{"formula": "rhombohedral Ir4Co", "sg": "R-3m, No. 166", "xc": "PBEsol+DMFT", "largest persistent d-electron local moment in the paramagnet [μ_B]": 0.763, "maximum equal-time d-shell moment [μ_B]": 1.651, "quasiparticle mass renormalisation": 1.491}